Relaxed structures from a DFT study of Zn on Ga's site at the threading edge (a-type) dislocation in GaN (P63mc)

They can include metastable forms and reference structures, such as a clean host or a free molecule. Learned potentials proposed many of the starting structures, and made any amorphous part.

The defect in the dipole's cell (Ga339N340Zn, charge +1), relaxed in r2SCAN:
680
Lattice="27.1054 0 -0.0001 1.511 27.6512 -0.0001 0 0 10.3674" pbc="T T T"
Ga 5.996 2.109 -0.001
Ga 4.132 4.712 0.01
Ga 7.857 4.731 0.011
Ga 17.973 9.803 0
Ga 21.075 9.767 0
Ga 24.168 9.846 0.002
Ga 14.909 9.942 0
Ga 27.197 10.044 0.003
Ga 11.895 10.132 0.002
Ga 3.006 10.392 0.002
Ga 8.979 10.434 0.002
Ga 5.991 10.628 0.001
Ga 19.519 12.537 0.003
Ga 22.581 12.558 0.003
Ga 16.496 12.69 0
Ga 25.59 12.762 0.001
Ga 13.502 12.897 0
Ga 1.444 13.062 0
Ga 10.53 13.131 0.001
Ga 4.448 13.287 0.003
Ga 7.52 13.308 0.003
Ga 21.039 15.247 0.006
Ga 18.052 15.416 0.002
Ga 24.021 15.46 0.003
Ga 15.079 15.663 0
Ga 26.981 15.768 0.001
Ga 12.083 15.867 0.001
Ga 2.893 15.984 0.002
Ga 9.051 16.026 0.002
Ga 5.97 16.068 0.002
Ga 19.643 18.081 0.012
Ga 22.422 18.1 0.012
Ga 16.727 18.415 0.007
Ga 25.334 18.477 0.008
Ga 13.702 18.608 0.001
Ga 1.27 18.689 0.002
Ga 4.377 18.803 0.001
Ga 7.508 18.823 0.001
Ga 10.627 18.753 0.001
Ga 18.811 21.146 0.009
Ga 23.249 21.171 0.009
Zn 21.031 23.701 0.019
N 5.208 7.798 1.937
N 6.785 7.809 1.937
N 17.976 9.813 1.945
N 21.079 9.776 1.944
N 24.174 9.856 1.944
N 14.904 9.954 1.947
N 11.874 10.146 1.946
N 27.216 10.053 1.945
N 3.038 10.379 1.928
N 8.942 10.422 1.928
N 5.989 10.656 1.914
N 19.527 12.556 1.937
N 22.575 12.578 1.937
N 16.503 12.704 1.941
N 25.584 12.774 1.94
N 13.509 12.916 1.944
N 1.436 13.069 1.938
N 10.534 13.139 1.939
N 4.438 13.299 1.933
N 7.527 13.32 1.933
N 21.038 15.288 1.924
N 18.049 15.427 1.934
N 24.022 15.47 1.933
N 15.085 15.685 1.944
N 26.973 15.784 1.941
N 12.09 15.882 1.942
N 2.885 15.994 1.94
N 9.06 16.036 1.941
N 5.97 16.074 1.941
N 19.575 18.107 1.916
N 22.486 18.124 1.915
N 16.695 18.439 1.943
N 25.363 18.497 1.943
N 13.687 18.622 1.943
N 1.283 18.698 1.943
N 4.382 18.805 1.944
N 7.511 18.824 1.945
N 10.625 18.76 1.944
N 18.595 21.151 1.938
N 23.459 21.173 1.937
N 15.495 21.3 1.948
N 26.577 21.342 1.947
N 12.318 21.449 1.95
N 2.677 21.485 1.95
N 19.521 1.532 1.96
N 16.19 1.59 1.964
N 22.861 1.577 1.964
N 12.816 1.748 1.963
N 26.254 1.727 1.963
N 2.563 1.91 1.966
N 9.421 1.926 1.966
N 5.995 2.088 1.975
N 17.881 4.279 1.958
N 21.166 4.264 1.958
N 24.476 4.336 1.96
N 14.583 4.373 1.96
N 0.735 4.496 1.965
N 11.239 4.537 1.966
N 4.172 4.707 1.979
N 7.816 4.727 1.979
N 19.524 7.008 1.952
N 22.737 7.029 1.953
N 16.32 7.074 1.953
N 25.963 7.144 1.954
N 13.114 7.214 1.955
N 2.103 7.361 1.952
N 9.883 7.415 1.953
N 9.115 21.539 1.951
N 5.899 21.553 1.951
N 17.515 23.882 1.97
N 24.557 23.898 1.97
N 14.136 24.063 1.959
N 27.958 24.082 1.959
N 4.2 24.224 1.958
N 10.808 24.212 1.958
N 7.508 24.269 1.958
N 19.35 26.462 1.969
N 22.715 26.462 1.969
N 15.938 26.638 1.963
N 26.144 26.638 1.962
N 2.445 26.815 1.961
N 12.553 26.816 1.962
N 5.832 26.968 1.965
N 9.18 26.968 1.965
N 21.031 23.629 2.071
Ga 19.912 19.935 2.5
Ga 22.146 19.952 2.499
Ga 17.852 0.667 2.587
Ga 21.191 0.666 2.587
Ga 14.475 0.824 2.59
Ga 24.583 0.821 2.59
Ga 0.886 0.997 2.592
Ga 11.088 1 2.592
Ga 4.307 1.166 2.592
Ga 7.683 1.168 2.592
Ga 16.219 3.434 2.59
Ga 19.52 3.375 2.589
Ga 22.83 3.418 2.59
Ga 12.885 3.584 2.592
Ga 26.182 3.56 2.593
Ga 2.478 3.74 2.601
Ga 9.505 3.759 2.601
Ga 5.996 3.956 2.607
Ga 17.908 6.118 2.591
Ga 21.135 6.102 2.59
Ga 14.686 6.214 2.591
Ga 24.374 6.172 2.591
Ga 0.525 6.326 2.594
Ga 11.454 6.372 2.594
Ga 3.797 6.51 2.607
Ga 8.197 6.533 2.607
Ga 19.52 8.843 2.593
Ga 16.401 8.913 2.594
Ga 22.651 8.864 2.594
Ga 25.758 8.978 2.596
Ga 13.325 9.056 2.596
Ga 1.698 9.187 2.603
Ga 10.296 9.249 2.602
Ga 4.606 9.574 2.61
Ga 7.385 9.592 2.61
Ga 17.979 11.644 2.593
Ga 21.058 11.602 2.593
Ga 24.133 11.686 2.594
Ga 14.946 11.798 2.593
Ga 27.152 11.897 2.594
Ga 11.948 12 2.594
Ga 3.006 12.208 2.597
Ga 8.977 12.253 2.597
Ga 5.989 12.424 2.601
Ga 19.51 14.37 2.592
Ga 22.577 14.391 2.592
Ga 16.498 14.536 2.591
Ga 25.584 14.605 2.591
Ga 13.525 14.767 2.591
Ga 1.438 14.904 2.593
Ga 10.532 14.976 2.592
Ga 4.446 15.109 2.596
Ga 7.509 15.131 2.596
Ga 21.037 17.082 2.578
Ga 18.053 17.245 2.588
Ga 24.019 17.287 2.589
Ga 15.13 17.533 2.591
Ga 26.938 17.623 2.592
Ga 12.117 17.723 2.59
Ga 2.861 17.821 2.593
Ga 5.953 17.899 2.592
Ga 9.054 17.863 2.592
Ga 16.985 20.269 2.589
Ga 25.079 20.32 2.589
Ga 13.862 20.457 2.584
Ga 28.22 20.525 2.585
Ga 4.306 20.634 2.587
Ga 10.694 20.593 2.587
Ga 7.505 20.655 2.588
Ga 19.192 22.93 2.592
Ga 22.874 22.949 2.592
Ga 15.771 23.126 2.58
Ga 26.31 23.164 2.581
Ga 2.56 23.315 2.585
Ga 12.436 23.282 2.585
Ga 5.865 23.387 2.587
Ga 9.146 23.374 2.587
Ga 21.031 25.527 2.589
Ga 17.606 25.718 2.584
Ga 24.466 25.73 2.584
Ga 14.21 25.897 2.587
Ga 27.882 25.913 2.588
Ga 4.166 26.062 2.588
Ga 7.507 26.11 2.589
Ga 10.84 26.051 2.588
N 17.911 6.127 4.544
N 21.13 6.113 4.544
N 14.706 6.217 4.544
N 24.354 6.181 4.544
N 0.455 6.324 4.543
N 11.528 6.365 4.544
N 3.571 6.493 4.53
N 8.429 6.513 4.53
N 19.516 8.84 4.537
N 16.401 8.905 4.537
N 22.647 8.86 4.537
N 13.338 9.042 4.538
N 25.747 8.967 4.536
N 1.668 9.166 4.537
N 10.329 9.223 4.538
N 4.542 9.54 4.513
N 7.452 9.557 4.513
N 17.968 11.628 4.532
N 21.058 11.591 4.532
N 24.144 11.67 4.532
N 14.937 11.781 4.535
N 27.162 11.88 4.535
N 11.941 11.978 4.537
N 3.006 12.194 4.527
N 8.978 12.237 4.528
N 5.99 12.377 4.518
N 19.5 14.344 4.523
N 22.591 14.365 4.523
N 16.494 14.525 4.53
N 25.592 14.595 4.53
N 13.517 14.746 4.536
N 1.445 14.89 4.532
N 10.523 14.96 4.533
N 4.453 15.087 4.529
N 7.501 15.108 4.53
N 21.039 17.008 4.496
N 18.085 17.243 4.52
N 23.991 17.286 4.52
N 15.151 17.517 4.537
N 26.92 17.611 4.536
N 12.122 17.709 4.538
N 2.855 17.809 4.536
N 5.949 17.889 4.536
N 9.05 17.851 4.537
N 17.138 20.251 4.549
N 24.931 20.305 4.549
N 13.908 20.451 4.545
N 28.176 20.522 4.545
N 4.293 20.636 4.543
N 10.705 20.591 4.544
N 7.503 20.657 4.543
N 2.557 23.331 4.549
N 12.438 23.294 4.55
N 5.863 23.402 4.548
N 9.145 23.387 4.548
N 17.845 0.702 4.555
N 21.198 0.703 4.555
N 14.469 0.853 4.554
N 24.588 0.854 4.554
N 0.89 1.031 4.556
N 11.083 1.03 4.556
N 4.314 1.205 4.562
N 7.676 1.204 4.562
N 19.52 3.397 4.551
N 22.831 3.444 4.551
N 16.215 3.456 4.551
N 12.886 3.604 4.553
N 26.181 3.585 4.553
N 2.475 3.767 4.563
N 9.509 3.781 4.564
N 5.996 4.026 4.58
N 20.247 19.856 4.554
N 21.814 19.868 4.554
N 19.197 22.938 4.576
N 22.871 22.958 4.576
N 15.779 23.13 4.551
N 26.302 23.172 4.551
N 21.032 25.591 4.577
N 17.602 25.743 4.554
N 24.47 25.759 4.554
N 14.206 25.921 4.553
N 27.885 25.942 4.553
N 4.171 26.092 4.554
N 7.506 26.134 4.553
N 10.833 26.078 4.554
Ga 4.881 7.719 5.101
Ga 7.116 7.736 5.102
Ga 16.191 1.611 5.181
Ga 19.521 1.55 5.181
Ga 22.858 1.601 5.181
Ga 12.823 1.765 5.182
Ga 26.246 1.75 5.182
Ga 2.555 1.929 5.184
Ga 9.428 1.941 5.184
Ga 5.996 2.111 5.182
Ga 17.883 4.289 5.18
Ga 21.162 4.277 5.18
Ga 24.464 4.35 5.18
Ga 14.594 4.383 5.179
Ga 0.709 4.503 5.179
Ga 11.265 4.54 5.178
Ga 4.123 4.723 5.189
Ga 7.866 4.741 5.189
Ga 19.522 7.009 5.18
Ga 22.72 7.031 5.18
Ga 16.334 7.072 5.18
Ga 25.911 7.143 5.18
Ga 13.168 7.209 5.179
Ga 1.945 7.35 5.186
Ga 10.045 7.401 5.186
Ga 17.974 9.803 5.183
Ga 21.074 9.767 5.184
Ga 24.166 9.846 5.185
Ga 14.912 9.943 5.183
Ga 27.193 10.045 5.186
Ga 11.899 10.133 5.185
Ga 3.008 10.382 5.184
Ga 8.975 10.424 5.184
Ga 5.991 10.588 5.174
Ga 19.519 12.537 5.185
Ga 22.581 12.559 5.185
Ga 16.497 12.691 5.183
Ga 25.588 12.764 5.184
Ga 13.504 12.899 5.183
Ga 1.442 13.063 5.184
Ga 10.531 13.131 5.185
Ga 4.45 13.277 5.186
Ga 7.518 13.298 5.186
Ga 21.039 15.248 5.181
Ga 18.053 15.418 5.181
Ga 24.019 15.463 5.182
Ga 15.081 15.666 5.183
Ga 26.979 15.771 5.184
Ga 12.083 15.868 5.185
Ga 2.893 15.982 5.186
Ga 9.05 16.023 5.186
Ga 5.97 16.065 5.185
Ga 19.648 18.094 5.168
Ga 22.416 18.112 5.168
Ga 16.734 18.421 5.185
Ga 25.328 18.483 5.186
Ga 13.704 18.61 5.184
Ga 1.268 18.69 5.185
Ga 4.376 18.802 5.185
Ga 7.508 18.822 5.184
Ga 10.627 18.752 5.185
Ga 18.855 21.123 5.179
Ga 23.205 21.146 5.178
Ga 15.577 21.294 5.176
Ga 26.498 21.342 5.176
Ga 2.652 21.493 5.18
Ga 9.12 21.545 5.181
Ga 12.343 21.451 5.18
Ga 5.892 21.561 5.181
Ga 21.032 23.712 5.192
Ga 17.526 23.901 5.183
Ga 24.546 23.92 5.183
Ga 14.145 24.079 5.179
Ga 27.948 24.104 5.18
Ga 4.197 24.243 5.18
Ga 10.81 24.227 5.18
Ga 7.507 24.284 5.181
Ga 19.347 26.495 5.184
Ga 22.718 26.497 5.184
Ga 15.945 26.66 5.182
Ga 26.136 26.665 5.182
Ga 2.441 26.841 5.182
Ga 12.556 26.837 5.182
Ga 5.835 26.989 5.181
Ga 9.177 26.988 5.181
N 19.521 1.529 7.146
N 16.189 1.59 7.146
N 22.861 1.576 7.146
N 12.815 1.747 7.147
N 26.254 1.727 7.146
N 17.881 4.278 7.142
N 21.166 4.263 7.141
N 24.477 4.336 7.143
N 14.583 4.373 7.144
N 0.735 4.495 7.148
N 11.239 4.536 7.148
N 19.524 7.007 7.136
N 22.737 7.028 7.137
N 16.32 7.073 7.137
N 25.962 7.143 7.139
N 13.115 7.214 7.14
N 2.104 7.359 7.146
N 9.882 7.412 7.146
N 17.976 9.812 7.129
N 21.079 9.774 7.128
N 24.175 9.854 7.128
N 14.904 9.955 7.131
N 11.874 10.146 7.131
N 27.215 10.053 7.129
N 3.037 10.38 7.115
N 8.942 10.423 7.115
N 5.989 10.659 7.092
N 19.526 12.552 7.12
N 22.576 12.573 7.12
N 16.505 12.705 7.125
N 25.582 12.775 7.124
N 13.509 12.917 7.128
N 1.435 13.07 7.123
N 10.534 13.14 7.124
N 4.437 13.301 7.116
N 7.528 13.322 7.117
N 21.038 15.272 7.103
N 18.054 15.427 7.116
N 24.017 15.471 7.115
N 15.088 15.686 7.127
N 26.97 15.785 7.125
N 12.091 15.883 7.126
N 2.883 15.995 7.124
N 9.06 16.037 7.124
N 5.97 16.075 7.124
N 19.595 18.09 7.095
N 22.464 18.109 7.095
N 16.706 18.439 7.125
N 25.351 18.497 7.124
N 13.692 18.623 7.127
N 1.278 18.698 7.126
N 4.381 18.805 7.128
N 7.511 18.824 7.129
N 10.627 18.76 7.128
N 18.65 21.135 7.118
N 23.407 21.158 7.118
N 15.506 21.302 7.129
N 26.566 21.344 7.129
N 12.322 21.448 7.133
N 2.674 21.485 7.133
N 9.117 21.539 7.135
N 5.898 21.552 7.134
N 17.506 23.88 7.144
N 24.565 23.896 7.143
N 14.134 24.063 7.14
N 27.959 24.082 7.14
N 4.2 24.224 7.141
N 10.808 24.211 7.141
N 7.508 24.269 7.141
N 19.341 26.462 7.149
N 22.724 26.462 7.149
N 15.937 26.637 7.146
N 26.145 26.636 7.146
N 2.446 26.815 7.145
N 12.552 26.816 7.145
N 5.833 26.968 7.148
N 9.18 26.968 7.149
N 2.563 1.911 7.151
N 9.42 1.927 7.152
N 5.996 2.087 7.159
N 4.171 4.71 7.161
N 7.816 4.729 7.161
N 5.214 7.8 7.153
N 6.779 7.811 7.153
N 21.031 23.635 7.172
Ga 17.849 0.668 7.778
Ga 21.194 0.667 7.778
Ga 14.474 0.824 7.774
Ga 24.584 0.821 7.775
Ga 0.887 0.998 7.776
Ga 11.087 1.001 7.776
Ga 4.308 1.166 7.774
Ga 7.683 1.168 7.774
Ga 16.218 3.434 7.774
Ga 19.52 3.374 7.774
Ga 22.83 3.418 7.775
Ga 12.884 3.584 7.775
Ga 26.184 3.56 7.776
Ga 2.481 3.745 7.78
Ga 9.502 3.764 7.779
Ga 5.996 3.958 7.782
Ga 17.908 6.118 7.775
Ga 21.135 6.102 7.775
Ga 14.685 6.213 7.774
Ga 24.375 6.172 7.775
Ga 0.529 6.325 7.772
Ga 11.451 6.372 7.771
Ga 3.824 6.526 7.773
Ga 8.171 6.548 7.774
Ga 19.519 8.842 7.777
Ga 16.401 8.912 7.778
Ga 22.651 8.863 7.777
Ga 25.759 8.977 7.779
Ga 13.325 9.056 7.778
Ga 1.7 9.186 7.781
Ga 10.294 9.247 7.781
Ga 4.611 9.56 7.764
Ga 7.38 9.578 7.763
Ga 17.978 11.641 7.777
Ga 21.058 11.599 7.777
Ga 24.134 11.683 7.778
Ga 14.946 11.798 7.777
Ga 27.152 11.897 7.777
Ga 11.948 12 7.776
Ga 3.006 12.208 7.776
Ga 8.976 12.251 7.776
Ga 5.989 12.423 7.775
Ga 19.509 14.361 7.777
Ga 22.578 14.382 7.777
Ga 16.499 14.536 7.775
Ga 25.583 14.605 7.775
Ga 13.526 14.767 7.775
Ga 1.436 14.905 7.776
Ga 10.532 14.976 7.775
Ga 4.445 15.11 7.778
Ga 7.509 15.132 7.778
Ga 21.037 17.044 7.773
Ga 18.05 17.235 7.774
Ga 24.021 17.278 7.774
Ga 15.133 17.533 7.775
Ga 26.935 17.623 7.776
Ga 12.119 17.723 7.774
Ga 2.858 17.821 7.776
Ga 5.952 17.9 7.775
Ga 9.055 17.864 7.775
Ga 19.829 19.848 7.765
Ga 22.231 19.868 7.764
Ga 16.981 20.267 7.772
Ga 25.083 20.319 7.772
Ga 13.865 20.457 7.768
Ga 28.217 20.524 7.769
Ga 4.305 20.634 7.771
Ga 10.696 20.593 7.77
Ga 7.505 20.656 7.771
Ga 19.155 22.933 7.8
Ga 22.911 22.952 7.8
Ga 15.762 23.129 7.771
Ga 26.318 23.167 7.771
Ga 2.562 23.316 7.769
Ga 12.435 23.282 7.769
Ga 5.865 23.387 7.771
Ga 9.146 23.374 7.77
Ga 21.032 25.552 7.795
Ga 17.601 25.718 7.776
Ga 24.471 25.73 7.776
Ga 14.208 25.897 7.772
Ga 27.884 25.913 7.773
Ga 4.167 26.062 7.772
Ga 7.507 26.11 7.772
Ga 10.839 26.052 7.772
N 17.836 0.713 9.742
N 21.206 0.714 9.742
N 14.467 0.855 9.738
N 24.591 0.857 9.737
N 0.892 1.035 9.74
N 11.081 1.033 9.74
N 4.315 1.207 9.745
N 7.675 1.206 9.746
N 19.52 3.4 9.735
N 22.835 3.448 9.735
N 16.212 3.46 9.735
N 12.883 3.606 9.737
N 26.184 3.588 9.737
N 2.481 3.775 9.746
N 9.503 3.79 9.746
N 17.91 6.128 9.728
N 21.131 6.114 9.728
N 14.701 6.219 9.728
N 24.359 6.183 9.727
N 0.467 6.322 9.724
N 11.515 6.363 9.725
N 3.63 6.502 9.718
N 8.367 6.523 9.719
N 19.517 8.841 9.721
N 16.399 8.905 9.721
N 22.649 8.861 9.721
N 13.333 9.041 9.721
N 25.752 8.967 9.72
N 1.68 9.166 9.72
N 10.317 9.223 9.721
N 4.564 9.558 9.69
N 7.432 9.578 9.69
N 17.968 11.628 9.716
N 21.058 11.591 9.716
N 24.145 11.67 9.716
N 14.935 11.78 9.718
N 27.165 11.878 9.718
N 11.937 11.976 9.721
N 3.012 12.194 9.709
N 8.973 12.238 9.71
N 5.99 12.395 9.697
N 19.501 14.345 9.707
N 22.59 14.366 9.707
N 16.493 14.524 9.713
N 25.593 14.594 9.713
N 13.516 14.744 9.719
N 1.448 14.888 9.715
N 10.522 14.959 9.717
N 4.453 15.092 9.712
N 7.502 15.113 9.713
N 21.039 17.011 9.686
N 18.084 17.241 9.701
N 23.992 17.285 9.701
N 15.147 17.512 9.72
N 26.923 17.606 9.718
N 12.12 17.708 9.721
N 2.856 17.809 9.719
N 5.949 17.89 9.719
N 9.051 17.852 9.72
N 20.239 19.859 9.709
N 21.823 19.872 9.709
N 17.124 20.236 9.726
N 24.945 20.29 9.725
N 13.903 20.448 9.728
N 28.18 20.52 9.727
N 4.294 20.636 9.726
N 10.704 20.591 9.727
N 7.503 20.658 9.726
N 19.108 22.918 9.733
N 22.96 22.942 9.733
N 15.758 23.13 9.738
N 26.322 23.173 9.737
N 2.562 23.332 9.733
N 12.433 23.294 9.733
N 5.864 23.402 9.732
N 9.144 23.387 9.732
N 17.599 25.745 9.741
N 21.033 25.653 9.73
N 24.474 25.762 9.741
N 14.203 25.923 9.737
N 27.888 25.944 9.737
N 4.172 26.093 9.738
N 7.506 26.135 9.737
N 10.832 26.079 9.738
N 5.996 4.029 9.761
Ga 19.521 1.55 10.361
Ga 16.189 1.614 10.364
Ga 22.86 1.604 10.365
Ga 12.822 1.767 10.365
Ga 26.247 1.751 10.366
Ga 2.556 1.932 10.366
Ga 9.427 1.944 10.366
Ga 17.882 4.29 10.363
Ga 21.163 4.277 10.363
Ga 14.592 4.384 10.363
Ga 24.466 4.351 10.364
Ga 0.711 4.501 10.365
Ga 11.263 4.538 10.364
Ga 19.522 7.009 10.364
Ga 22.722 7.032 10.364
Ga 16.332 7.073 10.363
Ga 25.916 7.143 10.364
Ga 13.163 7.209 10.362
Ga 1.946 7.348 10.366
Ga 10.045 7.399 10.366
Ga 4.798 7.805 10.357
Ga 7.198 7.824 10.358
Ga 15.569 21.293 10.364
Ga 26.506 21.341 10.364
Ga 2.655 21.494 10.364
Ga 9.119 21.545 10.365
Ga 12.34 21.451 10.364
Ga 5.893 21.561 10.365
Ga 17.519 23.895 10.366
Ga 24.553 23.915 10.366
Ga 14.138 24.08 10.365
Ga 27.955 24.105 10.365
Ga 4.199 24.244 10.364
Ga 10.808 24.228 10.364
Ga 7.507 24.285 10.365
Ga 19.365 26.491 10.359
Ga 22.7 26.493 10.359
Ga 15.946 26.661 10.365
Ga 26.135 26.666 10.365
Ga 2.442 26.843 10.365
Ga 12.555 26.839 10.365
Ga 5.835 26.99 10.365
Ga 9.177 26.988 10.365
